{"compound": "Rh", "space_group": "Fm-3m", "system": "S trapped at a vacancy, vacancies in equilibrium, under 1 bar of S2, if no compound forms", "method": "PBEsol on rescaled r²SCAN geometries", "remark": "not checked against measurements", "log₁₀ solubility of S (S/host atomic ratio) at 100 °C": -6.6, "log₁₀ solubility of S (S/host atomic ratio) at 400 °C": -5.2, "log₁₀ solubility of S (S/host atomic ratio) at 800 °C": -4.5}
{"compound": "Mo", "space_group": "Im3̄m", "system": "S interstitial (Sᵢ), P_S₂ = 1 bar, solid solution only, compounds not considered", "method": "RPBE on rescaled r²SCAN geometries", "remark": "not checked against measurements", "log₁₀ solubility of S (S/host atomic ratio) at 100 °C": -51.4, "log₁₀ solubility of S (S/host atomic ratio) at 400 °C": -30.6, "log₁₀ solubility of S (S/host atomic ratio) at 800 °C": -21.0}